Q: What does r2SCAN give for V_O in TiN(001)/m-HfO2(010)/TiN(001) with 7.5 additional O/nm² (interface 2, 2.1 Å from the electrode's outermost plane, site bonded to 2 Hf and 1 Ti, 9.4×10¹³ /cm²) (remark: one site in one model)?
A: The number of electrons transferred from the defect to the electrode (Bader) is 0.98 and the minimum distance across the vacancy between its Ti and Hf neighbors is 3.59 Å.

Task: estimate the PBEsol result for an O vacancy in an W(110)/monoclinic HfO2(010)/W(110) stack (interface 2, 1.3 Å from the electrode's outermost plane, site bonded to 1 Hf and 3 W, 9.4×10¹³ /cm²) (remark: one site in one model).
Answer: number of electrons transferred from the defect to the electrode (Bader) 0.92

Q: What does PBEsol give for La replacing Hf in the Ti3AlC(001) / a-HfO2 / Ti3AlC(001) stack (interface 1, 2.7 Å from the electrode's outermost plane, site bonded to 1 Al and 5 O, 7.2×10¹³ /cm²) (remark: one site in one model)?
A: The number of electrons transferred from the defect to the electrode (Bader) is -0.12 and the Bader charge of the La atom is 1.90 e.

Task: estimate the HSE06 result for substitutional N_O in a TiN(111)/o-Hf0.5Zr0.5O2/TiN(111) stack (interface 2, 1.4 Å from the electrode's outermost plane, site bonded to 2 Hf and 3 Ti, 6.3×10¹³ /cm²) (remark: one site in one model; run without spin).
Answer: number of electrons transferred from the defect to the electrode (Bader) -0.18 and Bader charge of the N atom -1.88 e

Task: estimate the PBEsol result for H interstitial in a TaN(001)/amorphous HfO2/TaN(001) stack containing 4.8 additional O per nm² (distance to the outermost electrode plane 1.8 Å, interface 1, sheet density 8.0×10¹³ cm⁻²) (remark: one site in one model).
Answer: number of electrons transferred from the defect to the electrode (Bader) -0.37 and Bader charge of the H atom -0.42 e

Q: What does PBEsol give for substitutional H at the O site in an amorphous Al2O3 stack between Mo(110) electrodes with 6.2 extra O/nm² (interface 1, 1.0 Å from the electrode's outermost plane, site bonded to 1 Al and 3 Mo, 8.9×10¹³ /cm²) (remark: one site in one model)?
A: The number of electrons transferred from the defect to the electrode (Bader) is 0.62 and the Bader charge of the H atom is -0.43 e.

Q: What does PBEsol give for interstitial O atom in a TiN(001)/amorphous ZrO2/TiN(001) structure with 5.2 O/nm² added (distance to the outermost electrode plane 1.9 Å, interface 1, sheet density 8.6×10¹³ cm⁻²) (remark: one site in one model)?
A: The number of electrons transferred from the defect to the electrode (Bader) is -0.87 and the Bader charge of the O atom is -1.17 e.

Q: What does LAK give for substitutional C at the O site in an amorphous Al2O3 stack between W(110) electrodes with 6.2 extra O/nm² (interface 1, 1.2 Å from the electrode's outermost plane, site bonded to 1 Al and 3 W, 8.8×10¹³ /cm²) (remark: one site in one model; unstable Bader basins)?
A: The number of electrons transferred from the defect to the electrode (Bader) is -0.39 and the Bader charge of the C atom is -1.89 e.